[optB88-vdW//rev-vdW-DF2] the reaction Co(CO)* → Co* + CO* on Co/Si-terminated CoSi(100) (remark: this method puts whole depositions too far uphill): reaction energy for separately adsorbed reactants and products = 0.06 eV
[rev-vdW-DF2] dissociation of adsorbed CH3O into adsorbed HCHO and H on Ru(0001) (remark: not checked against measurements): reaction energy for separately adsorbed reactants and products = -0.02 eV